amorphous InGaZnO4 of low density (5.53 g/cm³), Zn atom (bonded to 3 O; 3.79 Å from the defect) at interstitial H (charge -1; as H on metal; nearest metals Ga at 1.6 Å, Zn at 1.7 Å, Ga at 3.1 Å, Ga at 3.1 Å and Ga at 3.1 Å) by r2SCAN meta-GGA (remark: such values missed their lab check; a learned potential made the glass; usually not the lowest form at this charge) => nuclear quadrupole coupling constant C_Q of ⁶⁷Zn 50.3 MHz, EFG asymmetry parameter η 0.54